DFT results

TlCoCl3 (space group P63/mmc), spins parallel by MS-B86bl -> net magnetization 0.60 μB/atom
Ba<sub>3</sub>O<sub>7</sub>Sc<sub>2</sub> (space group I4/mmm) by SCAN+rVV10 -> enthalpy of formation -3.15 eV/atom
AlGa<sub>4</sub>InN<sub>6</sub> (space group R3), (11-20)-plane biaxial strain: +2% by HSE06 -> computed lowest direct band-gap energy E<sub>dir</sub> 2.728 eV, total energy per atom referenced to zero strain 10.57 meV atom⁻¹, half-trace of the in-plane stress tensor (compression negative) 7.159 GPa
FeINaO<sub>6</sub> (space group P312), pressure: 5 GPa by HSE06 -> max. atomic spin moment m<sub>s</sub> 1.938 Bohr magnetons, median optical transition energy E<sub>med</sub> 8.200 eV